Simulation summary

crystal & symmetry & case & theory & calculated max. energy gap near E_F [eV] & calculated energy gap between occupied and unoccupied states [eV] & net spin magnetic moment per cell [μ_B] & measured \\
\hline
wadsleyite (Mg2SiO4) & Imma & Nb substituting for Si, 1 in 4 & HSE06 & 3.584 & 2.140 & 1 & undoped Mg2SiO4 (forsterite, Pnma): band gap 7.8 eV \\